DFT (LDA) run on TiPtSi in P6_3mc, Au substitutional on Pt, 1 in 12 finished: density of states within about 0.4 eV of the Fermi energy = 0.500 states/eV per atom
DFT-HSE06 run on Ti2CrIr in P4/mmm, neutral Ti-on-Ir antisite defect, 32-atom cell (remark: doubtful: the average over energy may be far from the value at the Fermi level itself, and can even change the other way) finished: density of states within about 0.4 eV of the Fermi energy = 0.647 states/eV per atom
DFT-r2SCAN run on ordered Cu2Sn0.5Si0.5S3 in Cm finished: heat of formation = -0.50 eV atom⁻¹
r2SCAN+D3(BJ) run on MgPd5Al4 in P4/mmm, (110) face, 6.4 Å film finished: density of states within about 0.2 eV of the Fermi energy = 0.354 states/eV per atom
DFT (LDA) run on UPS in P4/nmm, neutral P vacancy, 24-atom cell, from the pure elements (remark: doubtful: it includes the strain energy of another functional's geometry) finished: E_form = 1.95 eV
DFT-PBEsol run on ScPtNiGa in P6_3mc, (11-20) face, 10.4 Å film finished: work function φ = 4.32 eV
optB88-vdW run on Ag2CuGa2 in I4mm finished: density of states within about 0.4 eV of the Fermi energy = 0.309 states/eV per atom
DFT-PBEsol run on AgSnSiGeTe4 in P2/m finished: volume per atom = 25.6 Å3/atom
DFT-PBEsol run on LiF2H in R-3m, neutral F-site vacancy, 32-atom cell, from the pure elements finished: E_form = 6.49 eV
DFT-r2SCAN run on SnGeC5Si in I-4 finished: directionally averaged hole effective mass (harmonic mean) = 0.366 m_0, optical transition energy (median) = 6.735 eV, E_mix (ref. SnGe6Si and SnC6Si, both I-4) = 32.29 meV per atom
DFT-r2SCAN run on Bi2O2Te (bismuth oxytelluride) in I4/mmm, In substitutional on Bi, 10% In finished: a-axis lattice constant = 3.967 Å, c-axis length = 12.75 Å, doped-site bond distance d_avg, averaged over the 4 nearest neighbours = 2.265 Å, relative change in mean atomic volume = -1.401 %
DFT-HSE06 run on NaCdPS4 in I-4, (100) face, 9.6 Å film finished: ionisation energy = 6.61 eV
HISS+SOC run on IrInO4 in P2/c, (001) face, 5.3 Å film finished: ionisation energy = 7.63 eV
DFT-PBEsol run on Sc5Co2 in C2/c, (110) face, 10.8 Å film finished: density of states within about 0.2 eV of the Fermi energy = 1.064 states/eV per atom
DFT-HSE06 run on ordered NbW0.5Mo1.5 in Cmmm, (010) face, 6.7 Å film finished: work function φ = 4.74 eV
SOGGA run on Sc3Zn4Si2 in P-62m, (10-10) face, 22.2 Å film (remark: doubtful: it includes the strain energy of another functional's geometry) finished: surface energy σ = 1.83 J/m²